Simulation summary

[r2SCANh] IrK7O24SmTa7 [P1] (remark: 4f moments left out; the magnetic order is undecided): largest atomic moment = 0.93 μB, magnetisation = 0.04 T, lead of parallel spins over the best other order = 0.0 meV per magnetic atom